DFT results

r2SCAN meta-GGA predicts that monoclinic Tl2CuAsO4 in #4 has a stiffness coefficient c11 of 30.5 GPa, a stiffness coefficient c12 of 14.2 GPa, a stiffness coefficient c13 of 16.9 GPa, a stiffness coefficient c22 of 32.2 GPa, a stiffness coefficient c23 of 20.0 GPa and a stiffness coefficient c33 of 34.9 GPa. r2SCAN+rVV10 predicts that orthorhombic Tl5AsS4Cl2 in #38 has a formation energy of -0.61 eV atom⁻¹. r2SCAN meta-GGA predicts that tetragonal La2Ir3PtSi4 in #115 has a number of 5d electrons per platinum atom in filled states of 8.9, a band center ε_5d − E_F of occupied Pt states of -4.46 eV, a number of 3p electrons per silicon atom in filled states of 2.7 and a band center ε_3p − E_F of occupied Si states of -4.03 eV. r2SCAN meta-GGA predicts that orthorhombic ScHf5Zn6 in #71 has an abs. cross section per particle volume (small sphere in water, 400–700 nm) of 14 μm²/μm³ and an abs. cross section per particle volume (small sphere in water, 700–1350 nm) of 3.8 μm²/μm³.